Computed values

## cubic Rh3Cr in #221, ε_biax = -2% in the (001) plane
LDA results
cell volume per atom: 12.5 Å³/atom

## Zr4CrMn3 in P4/mmm
PET-OMat-S (machine-learned potential) results
cell volume per atom: 16.6 Å³/atom

## cubic CoUSr2O6 in #225
PBEsol results
cell volume per atom: 13.4 Å³/atom

## SbInPAs in R3m, at 4 GPa
r²SCAN+rVV10 results
cell length a: 3.978 Å
lattice parameter c: 23.92 Å
density: 5.205 g/cm³
average distance from each atom to its closest neighbor: 2.573 Å
minimum first-shell coordination distance d_min of In: 2.448 Å
maximum first-shell bond length around indium: 2.689 Å